We ran MACE-MPA-0 (machine-learned potential) on Pd9NiAg2 [P4/mmm] and found that its volume per atom is 15.5 A^3/atom.
When MnBPb [P2<sub>1</sub>/m, #11] is calculated with PET-OMat-S (machine-learned potential), the volume per atom is 16.8 A^3/atom.
When Cu<sub>2</sub>InGaTe<sub>4</sub> [Amm2, #38] is calculated with PBEsol, the volume per atom is 28.2 A^3/atom.
We ran PBEsol on Li<sub>3</sub>NiO<sub>2</sub> [P4<sub>2</sub>/mnm, #136] and found that its volume per atom is 10.6 A^3/atom.